DFT (r2SCAN) run on orthorhombic Si₂CN₄ in Aea2, orthorhombic, W interstitial finished: Bader charge on W for defect charge state q = +3 = 2.06 e, Bader charge on W for defect charge state q = +2 = 1.97 e, Bader charge on W for defect charge state q = +1 = 1.90 e, Bader charge on W for defect charge state q = 0 = 1.96 e, Bader charge on W for defect charge state q = -1 = 1.76 e, Bader charge on W for defect charge state q = -3 = 1.80 e